Simulation summary

trigonal MgTiTeO6 (space group No. 149) by hybrid DFT (HSE06) → lowest ω_opt(Γ) (< 0 if imaginary) 95.03 cm⁻¹